DFT results

At the rev-vdW-DF2//r2SCAN+rVV10 level, the removal of one surface atom as SiF3(g) on Si(111), with one H on each top Si atom, after adsorbing 5.2 HF per nm² (1.15 nm² cell) (remark: not checked against measurements; a rebuilt layer, which a real surface needn't reach; an upper bound) shows a ΔE_rem (minimum over sites found, any ligands supplied by the surface) of 3.41 eV.